Cu on Ce's site in ceria (CeO2) (Fm-3m) was studied in hybrid DFT (HSE06) (remark: this charge state isn't settled), where its closest copper–oxygen distance, charge state +1 equals 1.95 Å, its copper displacement from the lattice site in the +1 charge state equals 1.04 Å, its closest copper–oxygen distance, charge state -1 equals 1.83 Å, its copper displacement from the lattice site in the -1 charge state equals 1.17 Å, its closest copper–oxygen distance, charge state -2 equals 1.95 Å and its copper displacement from the lattice site in the -2 charge state equals 1.06 Å.